DFT results

potassium aurate(III) (KAuO2) (space group Pmmm) by r2SCAN + spin-orbit coupling → undoped a-axis Seebeck coefficient at 900 K -228 μV/K, thermopower S (undoped, b direction, 900 K) 194 μV/K, c-axis Seebeck coefficient α_c (undoped, T = 900 K) -908 μV/K
Ba2InGaO5 (space group Imma) by DFT (r2SCAN) → √⟨u_a²⟩ of Ga at 298 K 0.067 Å, rms displacement of Ga along the b axis at 298 K 0.067 Å, rms thermal displacement of Ga atoms parallel to c at 298 K 0.070 Å, √⟨u_a²⟩ of O at 298 K 0.112 Å, rms displacement of O along the b axis at 298 K 0.100 Å, rms thermal displacement of O atoms parallel to c at 298 K 0.104 Å
anti-rutile dititanium nitride by DFT (r2SCAN) → mean linear CTE at 300 K 5.7 ppm/K, mean coefficient of linear thermal expansion from 300 to 1000 K 7.1 ppm/K, direction-averaged linear thermal expansivity at 300 K from a full quasi-harmonic calculation 5.9 ppm/K, electronic contribution to the CTE 0.1 ppm/K, Gruneisen constant at 300 K 1.38, thermal pressure coefficient γ_V at 300 K 3.6 MPa/K
BiSiSe3 (space group R-3) by r2SCAN and r2SCAN+rVV10 → electronic part of the relative permittivity (ε_el) 9.62, lattice contribution to the permittivity ε_latt 12.0, index of refraction 3.10, optical anisotropy Δn 0.761, reflectance R (hν < E_g) 0.263, electronic polarizability 24.3 Å³ per formula unit
FeAsO4 (space group P-1), at 600 K by r2SCAN+U → cutoff frequency for 50% of the phonon heat transport 56 cm⁻¹, cutoff frequency for 90% of the phonon heat transport 176 cm⁻¹
K3VO3S (space group P2_1/m), electrons by r2SCAN + spin-orbit coupling (remark: The electrons are so heavy that they may hop rather than move in bands, which the calculation assumes) → Seebeck coefficient S at T = 900 K and doping concentration 1e+18 cm⁻³ -833 μV/K, Seebeck coefficient S at T = 900 K and doping concentration 1e+19 cm⁻³ -635 μV/K, Seebeck coefficient S at T = 900 K and doping concentration 1e+20 cm⁻³ -436 μV/K, Seebeck coefficient S at T = 900 K and doping concentration 1e+21 cm⁻³ -237 μV/K
Cu2CdSnSe3S (space group Cm), holes by r2SCAN + spin-orbit coupling (remark: The undoped crystal's own electrons and holes change the coefficient by 10 μV/K or more up to 10¹⁹ per cm³ at 300 K, up to 10²⁰ at 600 K and up to 10²⁰ at 900 K, and the second set's often at heavier doping and lower temperature too. Those values, of which some even have their sign reversed, hang on the gap, and on giving electrons and holes the same relaxation time. r2SCAN usually makes a gap too narrow. HSE06 gives these bands a gap of 0.71 eV) → Seebeck coefficient S at T = 600 K and doping concentration 1e+18 cm⁻³ -58 μV/K, Seebeck coefficient S at T = 600 K and doping concentration 1e+19 cm⁻³ 50 μV/K, Seebeck coefficient S at T = 600 K and doping concentration 1e+20 cm⁻³ 261 μV/K, Seebeck coefficient S at T = 600 K and doping concentration 1e+21 cm⁻³ 120 μV/K
PbTi2O5 (space group Pmmn), at 300 K by DFT (r2SCAN) → κ_L,a 4.1 W/m·K, κ_L along b 3.0 W/m·K, lattice thermal conductivity along [001] 1.4 W/m·K
BaBiVO5 (space group P-1), holes by HSE06 + spin-orbit coupling → Seebeck coefficient S at T = 300 K and doping concentration 1e+18 cm⁻³ 611 μV/K, Seebeck coefficient S at T = 300 K and doping concentration 1e+19 cm⁻³ 413 μV/K, Seebeck coefficient S at T = 300 K and doping concentration 1e+20 cm⁻³ 223 μV/K, Seebeck coefficient S at T = 300 K and doping concentration 1e+21 cm⁻³ 79 μV/K
zinc phosphinate (Zn(H2PO2)2) (space group Pmma) by r2SCAN+rVV10 → distance to the convex hull 47 meV per atom, atomisation energy per atom 3.91 eV/atom, calculated density 2.63 g/cm3
InGaN2 (space group Pmc2_1), 600 K by DFT (r2SCAN) → third-order anharmonic force in classically sampled thermal configurations as a percent of the harmonic force 22, percent of heat-carrying phonon scattering due to four-phonon processes 11, coherences' conductivity κ_C as a percentage of total lattice thermal conductivity 0.00
CoTaTe2 (space group P3m1), holes by r2SCAN + spin-orbit coupling (remark: The undoped crystal's own electrons and holes change the coefficient by 10 μV/K or more up to 10¹⁹ per cm³ at 600 K and up to 10²⁰ at 900 K, and the second set's often at heavier doping and lower temperature too. Those values hang on the gap, and on giving electrons and holes the same relaxation time. r2SCAN usually makes a gap too narrow. HSE06 gives these bands a gap of 0.70 eV) → Seebeck coefficient S at T = 600 K and doping concentration 1e+18 cm⁻³ 51 μV/K, Seebeck coefficient S at T = 600 K and doping concentration 1e+19 cm⁻³ 301 μV/K, Seebeck coefficient S at T = 600 K and doping concentration 1e+20 cm⁻³ 249 μV/K, Seebeck coefficient S at T = 600 K and doping concentration 1e+21 cm⁻³ 86 μV/K
Ba4NdMn3O12 (space group R-3m) by r2SCAN+U → mean atomic volume 14.4 Å^3/atom
CaIrO3-type diiron trioxide by r2SCAN+U and HSE06 → max. polar LO freq. 663 cm⁻¹
NaYbSiO4 (space group Pnma), at 300 K by DFT (r2SCAN) → cutoff frequency for 50% of the phonon heat transport 58 cm⁻¹, cutoff frequency for 90% of the phonon heat transport 143 cm⁻¹
KNaNbOF5 (space group Pna2_1) by DFT (r2SCAN) → K RMS displacement per axis at 0 K 0.063 Å, Na RMS displacement per axis at 0 K 0.065 Å, Nb RMS displacement per axis at 0 K 0.040 Å, O RMS displacement per axis at 0 K 0.072 Å, F RMS displacement per axis at 0 K 0.071 Å
Zn3SnF8 (space group Cm) by DFT (r2SCAN) (remark: has imaginary modes) → lowest phonon frequency ω_min (imaginary shown as negative) -53 cm⁻¹, max. phonon frequency 597 cm⁻¹, frequency of the uppermost LO branch as q → 0 597 cm⁻¹
Bi2Ge3S6 (space group C2/m) by r2SCAN + spin-orbit coupling (remark: The undoped crystal's own electrons and holes change the coefficient by 10 μV/K or more up to 10¹⁸ per cm³ at 300 K, up to 10¹⁹ at 600 K and up to 10²⁰ at 900 K, and the second set's often at heavier doping and lower temperature too. Those values, of which some even have their sign reversed, hang on the gap, and on giving electrons and holes the same relaxation time. r2SCAN usually makes a gap too narrow. HSE06 gives these bands a gap of 0.38 eV) → σ/τ at zero doping and T = 300 K 0.049 ×10¹⁸ per Ω m s, σ/τ at zero doping and T = 600 K 0.56 ×10¹⁸ per Ω m s, σ/τ at zero doping and T = 900 K 1.6 ×10¹⁸ per Ω m s
SrInAs (space group Pnma) by r2SCAN+rVV10 → √⟨u_a²⟩ of Sr at 298 K 0.109 Å, rms displacement of Sr along the b axis at 298 K 0.111 Å, rms thermal displacement of Sr atoms parallel to c at 298 K 0.114 Å, √⟨u_a²⟩ of In at 298 K 0.112 Å, rms displacement of In along the b axis at 298 K 0.120 Å, rms thermal displacement of In atoms parallel to c at 298 K 0.099 Å
Ba3Hf2VO9 (space group C2/m) by r2SCAN+U → √⟨u_a²⟩ of V at 298 K 0.058 Å, rms displacement of V along the b axis at 298 K 0.060 Å, rms thermal displacement of V atoms parallel to c at 298 K 0.060 Å, √⟨u_a²⟩ of O at 298 K 0.081 Å, rms displacement of O along the b axis at 298 K 0.081 Å, rms thermal displacement of O atoms parallel to c at 298 K 0.081 Å
CuMgCr4Se8 (space group F-43m) by DFT (r2SCAN) → F_vib including zero-point energy at 50 K 32 meV per atom, F_vib including zero-point energy at 100 K 29 meV per atom, F_vib including zero-point energy at 200 K 11 meV per atom, F_vib including zero-point energy at 298 K -18 meV per atom, F_vib including zero-point energy at 600 K -149 meV per atom, F_vib including zero-point energy at 1000 K -381 meV per atom
MnSnF6 (space group R-3) by r2SCAN+U → F_vib including zero-point energy at 50 K 50 meV per atom, F_vib including zero-point energy at 100 K 47 meV per atom, F_vib including zero-point energy at 200 K 34 meV per atom, F_vib including zero-point energy at 298 K 11 meV per atom, F_vib including zero-point energy at 600 K -97 meV per atom, F_vib including zero-point energy at 1000 K -298 meV per atom
Y2MnTe4 (space group Fd-3m) by r2SCAN+rVV10 → c_v at 298 K 0.228 kJ/(kg K)
YFe(AsO4)2 (space group I-4m2) by r2SCAN+U (remark: has imaginary modes) → lowest phonon frequency ω_min (imaginary shown as negative) -17 cm⁻¹, max. phonon frequency 968 cm⁻¹, frequency of the uppermost LO branch as q → 0 959 cm⁻¹
SrNb4O6 (space group P4/mmm) by DFT (r2SCAN) (remark: without LO-TO splitting) → highest optical phonon frequency at Γ 721 cm⁻¹
La3NS3 (space group Pnma), 300 K by DFT (r2SCAN) → a-axis lattice thermal conductivity of a single 100 nm grain 0.97 W/m·K, lattice contribution to the thermal conductivity along b within one grain of size 100 nm 2.9 W/m·K, lattice thermal conductivity κ_L of an individual 100 nm crystallite along the c axis 1.0 W/m·K
SrAg2V4O12 (space group P4/nbm), electrons by HSE06 + spin-orbit coupling (remark: The electrons are so heavy that they may hop rather than move in bands, which the calculation assumes) → Seebeck coefficient S at T = 900 K and doping concentration 1e+18 cm⁻³ -825 μV/K, Seebeck coefficient S at T = 900 K and doping concentration 1e+19 cm⁻³ -627 μV/K, Seebeck coefficient S at T = 900 K and doping concentration 1e+20 cm⁻³ -428 μV/K, Seebeck coefficient S at T = 900 K and doping concentration 1e+21 cm⁻³ -229 μV/K
C8H8Cl2CoN4 (space group I4_122) by r2SCAN+rVV10 and HSE06 → static ε_r 3.7
α-hafnium metal by DFT (r2SCAN) → dominant Raman mode frequency 87 cm⁻¹
Ba3InAs3 (space group Pnma) by r2SCAN and r2SCAN+rVV10 → max. polar LO freq. 207 cm⁻¹
MnRh2Te2Se2 (space group C2/m), 300 K by DFT (r2SCAN) → cutoff frequency for 50% of the phonon heat transport 52 cm⁻¹, cutoff frequency for 90% of the phonon heat transport 110 cm⁻¹
Cd2OS (space group I-42d), holes by r2SCAN + spin-orbit coupling (remark: The undoped crystal's own electrons and holes change the coefficient by 10 μV/K or more up to 10¹⁸ per cm³ at 600 K and up to 10¹⁹ at 900 K, and the second set's often at heavier doping and lower temperature too. Those values, of which some even have their sign reversed, hang on the gap, and on giving electrons and holes the same relaxation time. r2SCAN usually makes a gap too narrow. HSE06 gives these bands a gap of 1.33 eV) → maximum PF/τ at 300 K 13 ×10¹⁰ W/(m K² s), maximum PF/τ at 600 K 36 ×10¹⁰ W/(m K² s), maximum PF/τ at 900 K 55 ×10¹⁰ W/(m K² s)